DFT results

When a Ga atom (bonded to 5 O at 1.88 to 1.97 Å) in low-density amorphous structure of InGaZnO4 at 5.24 grams per cubic centimetre (defect-free, melt-quenched sample 8) is calculated with LAK on r²SCAN geometries (remark: such values missed their lab check; a learned potential made the glass), the quadrupole coupling C_Q of ⁷¹Ga is 9.7 MHz.
When a free-standing Hf0.5Zr0.5O2 slab (parent phase: monoclinic P21/c, orientation: (011), cation layers: 8) (ordering: alternating Hf/Zr planes, biaxial strain: +3%, adsorbates: none) is calculated with HSE06 on r²SCAN+rVV10 geometries (remark: not checked against measurements; the k-mesh can miss a band edge), the electron affinity (from the bulk band edge, face with the higher vacuum level) is 1.60 eV and the electron affinity (from the bulk band edge, face with the lower vacuum level) is 1.54 eV.
We ran rev-vdW-DF2 on the reaction Ru(tmm)(CO)3* + O* → Ru(CH2C(CH)CH2)(CO)3* + OH* on Ru(0001) precovered with 10.1 O per nm² (1.59 nm² cell, tmm: trimethylenemethane) (remark: this method missed its lab check on clean surfaces' barriers) and found that its activation barrier from the separately adsorbed reactants is 1.61 eV.
When Ni located at the Σ7 (321)[-111] symmetrical tilt grain boundary in body-centred cubic W (solute coverage of one atom per 0.94 nm²) is calculated with RPBE (remark: the same calculation in r2SCAN missed its lab check), the segregation energy from a substitutional site in bulk W (negative if bound) (most stable site) is -1.23 eV.
We ran r2SCAN on a suspended 1.28 nm diameter [001]-oriented nanowire of MoSi2 (No. 139) (75-atom Mo25Si50 repeat unit) (remark: magnetic here, unlike the bulk, perhaps spuriously) and found that its mean change in bond length on relaxing from the ideal cut is -1.1 % and its largest distance between nuclei across the wire is 12.6 Å.
We ran ωB97M-V/SMD//B3LYP-D4 on the third transition state in the aqueous cleavage of the W-O bond of WO2(OH)-OWO2OH (a cluster model of WO3) by HF2⁻ (3 further explicit waters, etchant at 1 mol/L, a path on which the metal first binds the new group; at this point: W-O breaks) and found that its W-O Wiberg bond order (bond to the leaving group) is 0.05, its intrinsic atomic orbital charge on the central W is 2.16 e and its intrinsic atomic orbital charge on the leaving O is -0.81 e.
When the surface reaction AlH(N(CH3)2)(ads) → Al(N(CH3)2)(ads) + H(ads) on CoAl(110) with Al/Co termination is calculated with optB88-vdW//rev-vdW-DF2 (remark: the same calculation in rev-vdW-DF2 missed its lab check), the activation barrier from the adsorbed reactant is 0.04 eV.
When a surface Co atom (bonded to 7 Si, and to As of the adsorbate; 0.4 Å below the adsorbate-free surface's top heavy atom) beside intact adsorbed AsH3 on adsorbate-free (111) surface of CoSi2 with Si/Co/Si as its top three atomic layers (surface concentration Γ = 0.91 nm⁻²) is calculated with r²SCAN+rVV10, the shortest bond length Co-Si is 2.30 Å, the longest bond length Co-Si is 2.48 Å and the bond length Co-As (to the adsorbate) is 2.29 Å.
We ran r²SCAN with HSE06 band edges on a Mo-on-Ge substitution in hexagonal GeO2 and found that its zero phonon line (hole capture at charge +1) is 2.87 eV, its relaxation energy (hole capture at charge +1) is 1.13 eV, its mean phonon energy (hole capture at charge +1) is 91 meV, its lower bound on the Huang Rhys factor (hole capture at charge +1) is 12.5, its classical barrier to nonradiative capture (hole capture at charge +1) is 0.67 eV and its emission width at 300 K (hole capture at charge +1) is 0.78 eV.
When the band of the O-H stretch of weakly hydrogen-bonded OH bonded to Si (one mode per cell) at the reacting site after the step O-HfCl3* + H2S → O-HfCl2(SH)* + HCl (earlier: HfCl4 binds at O-H and loses Cl as HCl) on α-cristobalite SiO2(101) surface with 4.9 single silanol groups per nm² (1.6 nm² supercell) is calculated with PBEsol (remark: such values missed their lab check in r2SCAN+rVV10; the product may have lower forms), the harmonic wavenumber is 3173 cm-1.
When Si(GeH3)Cl2⁺ formation from gas-phase Si(GeH3)Cl3 (e⁻ + Si(GeH3)Cl3 → Si(GeH3)Cl2⁺ + Cl + 2e⁻) is calculated with r²SCAN-D4//ωB97X-D3(BJ) (remark: not checked against measurements), the thermochemical threshold energy at 0 K is 11.84 eV.
When the gas-phase reaction Mo(MeCp)(CO)2(NO) + NH3 → Mo(NH2)(CO)2(NO) + MeCpH is calculated with ωB97M(2)//PBE0-D3(BJ) (remark: not checked against measurements; the saddle lies below the separated products; the barrier from the reactants' complex may be much higher), the activation enthalpy at 298 K (one step, from separated reactants) is 163.5 kJ/mol.
We ran r²SCAN-D4//ωB97X-D3(BJ) on the gas-phase insertion ScCl3 + SiCl2 → Sc(SiCl3)Cl2 (remark: the same calculation in ωB97M-V missed its lab check on transition metals' reaction enthalpies) and found that its reaction enthalpy at 298 K is -97.3 kJ/mol.
When the 12-cation-layer α-Al2O3(10-10) slab (corundum, R-3c) in vacuum (indexed with a = 4.8 Å, b = 4.8 Å, c = 13.0 Å, coverage of 2 H2O per 62 Å² on each surface) is calculated with r²SCAN on r²SCAN+rVV10 geometries (remark: not checked against measurements; sensitive to the arrangement of H), the magnitude of the difference between its faces' vacuum levels is 0.00 eV.
When the gas-phase reaction Zn(CF3)Cl → ZnCl + CF3 is calculated with a collision-limit estimate on ωB97M(2)//PBE0-D3(BJ) (remark: not checked against measurements), the log10 of an upper bound on the high-pressure rate constant in s⁻¹ (200 °C) is -14.7, the log10 of an upper bound on the high-pressure rate constant in s⁻¹ (300 °C) is -9.0 and the log10 of an upper bound on the high-pressure rate constant in s⁻¹ (400 °C) is -4.9.
We ran harmonic transition-state theory on rev-vdW-DF2 on the dissociation of Al(CH3CH(CH2)CH3)Cl2* into Al(CH3CH(CH2)CH3)Cl* and Cl* on Al-terminated Al3Ta(110) (remark: this method missed its lab check on barriers) and found that its log10 of the forward rate constant in s⁻¹ (200 °C) is 7.6, its log10 of the forward rate constant in s⁻¹ (300 °C) is 8.6, its log10 of the forward rate constant in s⁻¹ (400 °C) is 9.3, its log10 of the backward rate constant in s⁻¹ (300 °C, per site at unit coverages) is 11.9 and its log10 of the reaction probability per collision from the gas (300 °C) is 0.0.
When the gas-phase reaction Al(CH3CH2CH2CH2)(CH3)2 → AlH(CH3)2 + CH3CH2CHCH2 is calculated with optB88-vdW//PBE0-D3(BJ) (remark: the same calculation in ωB97M-V missed its lab check on main-group barriers; the saddle lies below the separated products), the activation enthalpy at 298 K (one step) is 95.3 kJ/mol.
When an N atom (in H5NSi3; bonded to 3 Si, and to Co of the surface) of reacted trisilylamine (split into H8NSi3 (on Co) and H (on Co)) on clean (0001) surface of cobalt (surface concentration Γ = 1.19 nm⁻²) is calculated with RPBE ΔSCF on r²SCAN+rVV10 geometries (remark: not checked against measurements; other products may be lower), the core-level N 1s binding-energy shift (relative to N bonded to 3 Si in gaseous SiH3(NSi2H6), after adding the adsorbate-free surface's work function) is -1.78 eV.
When a random atom in amorphous 2:2:1 indium-gallium-zinc oxide (no defects) is calculated with r²SCAN ΔSCF (remark: not checked against measurements; a learned potential made the glass), the core-level Ga 2p binding-energy shift (relative to its element's mean in the defect-free film, mean over 16 sites) is -0.10 eV, the core-level Ga 2p binding-energy shift (relative to its element's mean in the defect-free film, lowest of 16 sites) is -0.48 eV, the core-level Ga 2p binding-energy shift (relative to its element's mean in the defect-free film, highest of 16 sites) is 0.27 eV, the scatter (1σ) of the core-level Ga 2p binding-energy shift (over 16 sites) is 0.18 eV, the core-level Ga 2p binding-energy shift (relative to its element's mean in the defect-free film, mean over the 9 sites where it's bonded to 4 O) is -0.06 eV and the core-level Ga 2p binding-energy shift (relative to its element's mean in the defect-free film, mean over the 7 sites where it's bonded to 5 O) is -0.15 eV.
We ran r2SCAN on Er at a substitutional site in diamond (C) (in the q = -1 charge state) and found that its on-site force constant of Er (in any direction) is 41.1 eV/Å².
We ran r²SCAN-D4//PBE0-D3(BJ) on the gas-phase reaction CoBr2 + SiH4 → CoHBr + SiH3Br (remark: not checked against measurements) and found that its reaction enthalpy at 298 K is 98.8 kJ/mol.
When the initially bare (10-10) surface of AlN after replacing 3.2 N per nm² with 3 Br each (surface unit cell of 0.93 nm²) is calculated with r²SCAN+rVV10 (remark: a rebuilt layer, which a real surface needn't reach), the mean Bader charge (added Br bonded to 2 Al) is -0.81 e and the mean Br-Al bond length (added Br bonded to 2 Al) is 2.501 Å.
We ran r²SCAN+rVV10 on AlN with 4.17% cation-site B doping in the layered-hexagonal (h-BN-type) phase, layers held planar (no applied stress, one SQS realization with cell contents Al46B2N48) and found that its effective coordination number of Al is 4.5, its mean bond length of Al is 1.934 Å, its effective coordination number of B is 3.0, its mean bond length of B is 1.588 Å, its effective coordination number of N is 4.2 and its mean bond length of N is 1.901 Å.
When the gas-phase dissociative ionization e⁻ + GeCl(NMe2) → Ge(NMe2)⁺ + Cl + 2 e⁻ is calculated with PBE0-D3(BJ)//ωB97X-D3(BJ) (remark: not checked against measurements), the thermochemical threshold energy at 0 K is 10.69 eV.
When the gas-phase dissociative electron attachment e⁻ + SiH3(OEt) → SiH3 + OEt⁻ is calculated with B2GP-PLYP-D3(BJ)//ωB97X-D3(BJ) (remark: not checked against measurements), the thermochemical threshold energy at 0 K is 3.09 eV.
We ran PBEsol + Boltzmann transport with a constant mean free path on MgZn2-type KNa2 (structure optimized with r2SCAN) (remark: the same calculation in r2SCAN missed its lab check; a lower, magnetic state may exist) and found that its apparent carrier density from the size of the mean Hall coefficient at 295 K is 1.78 ×10²² cm⁻³ and its Hall mobility at 295 K per nm of mean free path is 1.52 cm²/(V s).
When a free-standing 2.97 nm thick (101) film of WSi2 (I4/mmm) (30 atomic layers, both faces Si-terminated and cut 0.99 Å above the next W layer, 300 K, current along [1-1-1]) is calculated with r2SCAN (remark: not checked against measurements), the ballistic conductance per width (Fermi level shifted by -0.2 eV) is 9.61 G₀/nm, the ballistic conductance per width (Fermi level shifted by -0.1 eV) is 9.16 G₀/nm, the ballistic conductance per width (Fermi level shifted by +0.1 eV) is 8.44 G₀/nm and the ballistic conductance per width (Fermi level shifted by +0.2 eV) is 7.15 G₀/nm.
When ZrGa2 (No. 65) (r²SCAN geometry, a < c < b setting) is calculated with HSE06, the ballistic conductance per area (across the (001) plane) is 0.310 ×10¹⁵ S/m², the ballistic conductance per area (across the (100) plane) is 0.465 ×10¹⁵ S/m², the ballistic conductance per area (across the (010) plane) is 0.416 ×10¹⁵ S/m², the ballistic conductance per area (across the (110) plane) is 0.466 ×10¹⁵ S/m², the ballistic conductance per area (across the (101) plane) is 0.420 ×10¹⁵ S/m² and the ballistic conductance per area (across the (011) plane) is 0.325 ×10¹⁵ S/m².
We ran r²SCAN+rVV10 on the reaction Hf-O + NH3 → Hf-NH2 + H-O of one molecule with one Hf-O bond in a-HfO2 (one typical reaction site, bond length 2.2 Å, first shell of the attacked Hf: 6 O, of the leaving O: 4 Hf at 99°, 102° and 105° to the bond) (remark: this method missed its lab check on reaction energies; a learned potential made the glass; other bonds change too; the search is unsure in glasses with a metal; the attacked bond doesn't fully break) and found that its reaction energy (from the free gas and the empty glass, negative if favourable) is 1.88 eV.
We ran r2SCAN on an In atom (bonded to 5 O at 2.05 to 2.23 Å) (the higher in coupling of 2 such) in amorphous indium-zinc oxide (5:1 In:Zn) (defect-free, melt-quenched sample 2) (remark: such values missed their lab check, which had only other elements; a learned potential made the glass) and found that its quadrupole coupling C_Q of ¹¹⁵In is 206 MHz and its field-gradient asymmetry η is 0.22.
We ran HSE06 on r²SCAN geometries on an O atom (bonded to 4 In at 2.12 to 2.20 Å) in amorphous 4:1:1 indium-gallium-zinc oxide (defect-free, melt-quenched sample 1) (remark: such values missed their lab check; a learned potential made the glass) and found that its quadrupole coupling C_Q of ¹⁷O is -1.46 MHz.
When one Cr atom on suspended graphene containing a single C vacancy is calculated with r²SCAN+rVV10 (remark: not checked against measurements; leaving the opening costs more), the barrier to pass through the sheet from where it lands is 3.30 eV.